* TiW3Ge8 in Pm: DFT (PBEsol) average bond length from W to its 9 closest atoms 2.674 Å